Computed values

Ti3ZnO (Cmcm) by r²SCAN+rVV10 => mass per unit volume 5.63 g cm⁻³, energy relative to the most stable decomposition products 1 meV atom⁻¹, cohesive energy per atom 5.19 eV atom⁻¹, Fermi-level density of states 0.61 per eV per atom
MgCd2Se2S (Cmc2_1) by r2SCAN => mass per unit volume 4.55 g cm⁻³, energy relative to the most stable decomposition products 34 meV atom⁻¹, cohesive energy per atom 3.01 eV atom⁻¹
Cd31Be8IrTe40 (P1) by r²SCAN+rVV10 => mass per unit volume 5.84 g cm⁻³, energy relative to the most stable decomposition products 46 meV atom⁻¹, cohesive energy per atom 2.71 eV atom⁻¹, Fermi-level density of states 0.00 per eV per atom
Hf4NiGe4 (C2/m) by r2SCAN => mass per unit volume 11.45 g cm⁻³, energy relative to the most stable decomposition products 18 meV atom⁻¹, cohesive energy per atom 5.78 eV atom⁻¹, Fermi-level density of states 0.38 per eV per atom